Computed values

formula	space group	system	method	result
Al3NiCoRu	No. 99	(001) in-plane biaxial strain of +1%	DFT-PBEsol	strain-induced change in total energy 2.558 meV atom⁻¹; average in-plane stress (tensile positive) 3.307 GPa
BeMg3Te2S2	Cm	-	DFT-r2SCAN	nearest-neighbor distance averaged over Te atoms 2.453 angstrom; nearest-neighbor distance averaged over S atoms 2.369 angstrom
ordered Hf0.5Zr0.5O2	No. 115	at 10 gigapascals	vdW-DF3-opt2	computed lowest direct band-gap energy E_dir 4.381 eV
Cd2SnSiAs4	I-42m	-	SG4	ΔEf -0.01 eV per atom